Simulation summary

r²SCAN run on calcium palladium germanide Ca2Pd2Ge (P4/mbm) finished: theoretical band gap = 0.0 eV
r2SCAN+rVV10 run on palladium dioxide(100) surface (Pbcn) finished: surface formation energy = 1.1 J m-2